Formula	Space group	System	Theory	Remark	ΔE_f [eV per atom]
WHf	P4/mmm, #123	-	MACE-MPA-0 (machine-learned potential)	-	0.35
PtHfSe4	P-3m1, #164	-	rev-vdW-DF2	doubtful: it includes the strain energy of another functional's geometry	-0.86
InLu3N4	C2/m, #12	C2/m atomic arrangement with 46% mixed pairs	PET-MAD-S 1.6 (machine-learned potential)	-	-1.59
SiGe	P3m1	-	LDA	-	0.03
TiHf2O6	P-3m1, #164	-	GGA-PBEsol	-	-3.37
Al8Co2ZnCa	Cmmm, #65	-	GGA-PBE	-	-0.35
SnAuMgLi	F-43m, #216	-	GGA-PBEsol	-	-0.45
Sr3Si2P4	C2/c	-	PBEsol+D3	doubtful: it includes the strain energy of another functional's geometry	-0.98
W3Ta3C5	Cm, #8	-	vdW-DF2	doubtful: it includes the strain energy of another functional's geometry	-0.19
CaSc2ZrO6	P4/mmm	-	GGA-PBEsol	-	-2.90
Pb2HgB2O6	R-3m	-	GGA-PBE	-	-1.49
Hf3SrBa2O9	Cmmm, #65	-	GGA-PBE	doubtful: it includes the strain energy of another functional's geometry	-3.42
GeSSe	P3m1, #156	-	GGA-PBEsol	doubtful: it includes the strain energy of another functional's geometry	-0.20
NbWHf2O8	Pm	-	r²SCAN	doubtful: it includes the strain energy of another functional's geometry	-3.01
MgLi2I4	P-42m, #111	-	LAK	doubtful: it includes the strain energy of another functional's geometry	-1.43
LiNaGe2	C2/c, #15	-	LDA	doubtful: it includes the strain energy of another functional's geometry	0.08
PbAu4SiSb4	Amm2, #38	-	GGA-PBEsol	-	0.17
SnGe	F-43m, #216	-	PET-OMAD-S (machine-learned potential)	-	0.03
ZrLa2BaO6	P21/c, #14	-	GGA-PBE	doubtful: it includes the strain energy of another functional's geometry	-3.21
MoWTaP3	P3m1, #156	-	revPBE	doubtful: it includes the strain energy of another functional's geometry	-0.62
IrNi3GeSi3	Pm	-	PET-OMat-S (machine-learned potential)	-	-0.48
AlBNSb	P-6m2, #187	-	PBE+D3(BJ)	-	0.37
ZrGeSiO6	P2, #3	-	GGA-PBEsol	doubtful: it includes the strain energy of another functional's geometry	-2.47
WNb2O6	P42/mnm, #136	-	r²SCAN	-	-2.53